* alpha-tin(II) oxide (P4/nmm, no. 129), sheet, 3-layer slab: r²SCAN+D3(BJ) mean distance to the nearest neighbour 2.222 Å, height between the outermost atoms 12.01 Å, mean spacing of the layers 4.836 Å
* Ag2 Ca3 Zn1 (110) (P4/mmm, no. 123), film thickness 10.2 Å: MGGAC density of states within about 0.2 eV of the Fermi level 0.776 states/eV per atom
* ordered GaTe0.5S0.5, neutral gallium-on-sulfur antisite (GaS) in a sheet, periodic cell with 48 atoms: DFT (PBEsol) calculated widest gap near the Fermi level 0.795 eV, calculated gap between filled and empty levels 0.000 eV
* In1 La1 Mg1 Zn1 (110) (F-43m, no. 216), film thickness 7.7 Å: r²SCAN+SOC (remark: doubtful) work function 3.69 eV